HSE06 hybrid DFT gives full-Heusler SnCo₂Sc (+3% biaxial strain in the (001) plane) a calculated band gap of 0.00 eV. DD-RSH-CAM+SOC gives Lu₂O₂Te (space group P3̄m1, no. 164) (+1% biaxial strain in the (10-10) plane) a calculated E_g (direct) of 1.028 eV.